Task: estimate the r2SCAN meta-GGA result for interstitial B in Tm8Ni3Pt21 [Fm-3m] (remark: 4f moments left out).
Answer: binding energy of one added B atom 2.70 eV, volume that one added B atom takes up 1.7 Å³ and change of the cell's net moment with one B atom added -4.49 μB